formula	space group	case	theory	remark	result
Al₃Sc (scandium trialuminide)	Pm3̄m, no. 221	Au impurity, rich limits set by the pure elements or spontaneous vacancies, ignoring other compounds	r²SCAN	this method missed its lab check	equilibrium Ea for Al-vacancy-assisted diffusion from the ground-state site, Al-rich 2.68 eV; equilibrium activation energy for diffusion by the Al vacancy mechanism, relative to its most stable site (Sc-rich limit) 2.03 eV
CuAl₂ (copper dialuminide)	I4/mcm, no. 140	Rh impurity, rich limits set by the pure elements or spontaneous vacancies, ignoring other compounds	r²SCAN	this method missed its lab check; this route is in doubt	equilibrium activation energy for diffusion by the Al vacancy mechanism, relative to its most stable site (Cu-rich limit) 2.63 eV; equilibrium Ea for Al-vacancy-assisted diffusion from the ground-state site, Al-rich 3.59 eV
TiAl3	I4/mmm	dissolved W, rich limits set by the pure elements or spontaneous vacancies, ignoring other compounds	RPBE on r2SCAN geometries	the same calculation in r2SCAN missed its lab check; this route is in doubt	equilibrium activation energy for diffusion by the Al vacancy mechanism, relative to its most stable site (Ti-rich limit) 2.59 eV; equilibrium Ea for Al-vacancy-assisted diffusion from the ground-state site, Al-rich 5.16 eV
RuAl (ruthenium monoaluminide)	Pm3̄m, no. 221	Ni impurity, rich limits set by the pure elements or spontaneous vacancies, ignoring other compounds	RPBE on r2SCAN geometries	the same calculation in r2SCAN missed its lab check; this route is in doubt	equilibrium activation energy for diffusion by the Al vacancy mechanism, relative to its most stable site (Ru-rich limit) 5.95 eV; equilibrium Ea for Al-vacancy-assisted diffusion from the ground-state site, Al-rich 9.76 eV
NiAl (nickel monoaluminide)	Pm3̄m, no. 221	Pt impurity, rich limits set by the pure elements or spontaneous vacancies, ignoring other compounds	RPBE on r2SCAN geometries	the same calculation in r2SCAN missed its lab check; this route is in doubt	equilibrium activation energy for diffusion by the Al vacancy mechanism, relative to its most stable site (Ni-rich limit) 2.49 eV; equilibrium Ea for Al-vacancy-assisted diffusion from the ground-state site, Al-rich 5.51 eV